Simulation summary

HSE06 predicts that Pd on Al's site in CuAu-ordered GaAlAs2 [P-4m2] (an ordered alloy) has an emission bandwidth at 300 K for electron capture by a center of charge 0 of 0.26 eV. CCSD(T)//ωB97X-D3(BJ) gives the gas-phase DEA channel B(CF3)2 + e⁻ → B(CF3) + CF3⁻ (remark: not checked against measurements) an Eth (thermochemical, 0 K) of 1.35 eV. HSE06 + one-dimensional multiphonon theory predicts that a Ti_{Si}-H_{i} pair in beta-silicon nitride [P63/m] (N↑ − N↓ equivalent to 0 μB at q = +1 and 1 μB at q = 0, higher-lying local minimum at q = 0) (remark: other routes probably dominate; depends on where the coupling is taken; such values missed their lab check badly, and real capture can be far faster) has a direct multiphonon-emission cross section for valence-band hole capture at 300 K, q = 0 of 5.7e-23 cm², a direct multiphonon-emission cross section for valence-band hole capture at 150 K, q = 0 of 3.8e-23 cm², a direct multiphonon-emission cross section for valence-band hole capture at 450 K, q = 0 of 1.7e-22 cm², a hole trapping coefficient at 300 K via direct multiphonon emission, trap charge state 0 prior to capture of 6.6e-16 cm³/s and an activation energy of the hole capture cross section near 300 K for charge state 0 of 0.05 eV. PBEsol at r2SCAN's lattice gives an As_{Ga}-H_{i} pair in zinc blende gallium arsenide [F-43m] (charge state -1, C_3v symmetry) a H–As bond length at the defect (64-site supercell, single k-point) of 1.612 Å.